First-principles data

Cu₂GeO₃ in Imm2, orthorhombic, electrons in the conduction band
functional: r2SCAN+SOC
remark: The undoped crystal's own electrons and holes change the coefficient by 10 μV/K or more up to 10¹⁹ per cm³ at 300 K, up to 10²⁰ at 600 K and up to 10²⁰ at 900 K, and the second set's often at heavier doping and lower temperature too. Those values hang on the gap, and on giving electrons and holes the same relaxation time. r2SCAN can close a real gap. HSE06 gives these bands a gap of 1.30 eV
Seebeck coefficient at 300 K (doping 1e+18 per cm³): -79 μV/K
Seebeck coefficient at 300 K (doping 1e+19 per cm³): -86 μV/K
Seebeck coefficient at 300 K (doping 1e+20 per cm³): -55 μV/K

magnesium mercury telluride MgHg₃Te₄ in P4̄3m, cubic
functional: r2SCAN and r2SCAN+rVV10
static permittivity: 18.0

calcium aluminum oxide CaAl₂O₄ in P2₁/m, monoclinic
functional: r2SCAN
static permittivity: 9.8

KLi2As in Pmmn, holes
functional: r2SCAN+SOC
Seebeck coefficient at 300 K (doping 1e+18 per cm³): 527 μV/K
Seebeck coefficient at 300 K (doping 1e+19 per cm³): 330 μV/K
Seebeck coefficient at 300 K (doping 1e+20 per cm³): 147 μV/K
Seebeck coefficient at 300 K (doping 1e+21 per cm³): 22 μV/K

B₂CS in I4̄2d, tetragonal
functional: r2SCAN
remark: signs depend on the cell's orientation
Pockels coefficient (r63): -0.22 pm/V
Pockels coefficient (r41): -0.12 pm/V

CaTa2O6 in Pm-3
functional: r2SCAN
cohesive energy with spin-orbit coupling: 6.99 eV/atom

La3BiO6 in R-3, electrons
functional: r2SCAN+SOC
remark: The electrons are so heavy that they may hop rather than move in bands, which the calculation assumes
Seebeck coefficient at 900 K (doping 1e+18 per cm³): -758 μV/K
Seebeck coefficient at 900 K (doping 1e+19 per cm³): -559 μV/K
Seebeck coefficient at 900 K (doping 1e+20 per cm³): -360 μV/K
Seebeck coefficient at 900 K (doping 1e+21 per cm³): -151 μV/K

chalcopyrite MgSiN₂
functional: r2SCAN
vibrational free energy (50 K): 99 meV/atom
vibrational free energy (100 K): 98 meV/atom
vibrational free energy (200 K): 95 meV/atom
vibrational free energy (298 K): 86 meV/atom
vibrational free energy (600 K): 31 meV/atom
vibrational free energy (1000 K): -94 meV/atom

half-Heusler ScNiSb in F4̄3m, cubic, T = 600 K
functional: r2SCAN
median free path (heat carriers): 21 nm
median speed (heat carriers): 2.9 km/s
median lifetime (heat carriers): 7.7 ps

CrSbS₄ in C2/m, monoclinic
functional: r2SCAN+rVV10
highest phonon frequency: 383 cm-1
highest longitudinal phonon frequency at gamma: 379 cm-1
mean phonon frequency: 235 cm-1
Debye temperature of the mean phonon frequency: 451 K
widest phonon gap: 0 cm-1
zero point energy: 43.7 meV/atom

CuCrS2 in R3m
functional: r2SCAN
highest mode slope: 5.6 cm-1/GPa
highest mode Gruneisen parameter: 1.36
least Gruneisen parameter of modes from 50 cm-1: 1.24
bulk modulus: 99 GPa

laitakarite (Bi₄Se₃) in R3̄m, rhombohedral
functional: HSE06+SOC
undoped carriers of each sign (300 K): 9.4e+19 per cm³
undoped carriers of each sign (600 K): 1.1e+20 per cm³
undoped carriers of each sign (900 K): 1.5e+20 per cm³

silver indium gallium selenide Ag₂InGaSe₄ in I4̄, tetragonal, T = 300 K
functional: r2SCAN+rVV10
cubic forces at classical thermal displacements percent of harmonic: 23
four phonon percent of heat carrying phonons scattering: 35
tunnelling percent of conductivity: 24

Mg₄P₆N₁₂Te in I4̄3m, cubic
functional: r2SCAN
highest phonon frequency: 1192 cm-1
mean phonon frequency: 559 cm-1
Debye temperature of the mean phonon frequency: 1072 K
widest phonon gap: 60 cm-1
zero point energy: 103.9 meV/atom
isochoric specific heat at 298 K: 0.583 J/(g K)

Ba₃P₃N₇ in P2/c, monoclinic, T = 600 K
functional: r2SCAN
median speed (heat carriers along the worst direction): 1.9 km/s
median lifetime (heat carriers along the worst direction): 15 ps

C₆H₆AgClO₄ in Cmcm, orthorhombic
functional: r2SCAN+rVV10
vibrational free energy (50 K): 181 meV/atom
vibrational free energy (100 K): 178 meV/atom
vibrational free energy (200 K): 169 meV/atom
vibrational free energy (298 K): 156 meV/atom
vibrational free energy (600 K): 94 meV/atom
vibrational free energy (1000 K): -28 meV/atom